Computed values

- amorphous InGaZnO4 with a low mass density of 4.75 g cm⁻³, O atom (of a hydroxyl; neighbours Zn at 2.08 Å (which has 4 O), Zn at 2.13 Å (4 O), In at 2.17 Å (5 O); H at 0.971 Å; 0.97 Å from the defect) at interstitial H (charge -1; as a hydroxyl; nearest metals Zn at 2.5 Å, In at 2.6 Å, Zn at 2.6 Å, In at 3.0 Å and Zn at 3.0 Å): LAK ΔSCF on r2SCAN geometries (remark: a learned potential made the glass; it may ionize in a larger cell; metals trap two of the electrons, and in HSE06 such forms are almost never as stable as charge +1; without the cell's charged background, about 0.2 eV higher per unit of positive charge) ΔBE(O 1s) relative to the O mean in the defect-free film 1.76 eV